First-principles data

According to DFT-r2SCAN, a near-interface H_i at the Al$_{0.25}$Ga$_{0.75}$N(0001)/Al$_{2}$O$_{3}$ interface (5.0 Å into the Al0.25Ga0.75N from interface 2, the N face, (000-1), of Al0.25Ga0.75N against Al2O3, bonded to 1 N at charge +1, bonded to 2 Al + 1 Ga at charge -1) (remark: one site in one model; the same calculation in HSE06 missed its lab check) has an effective correlation energy U (charge 0) of -2.30 eV.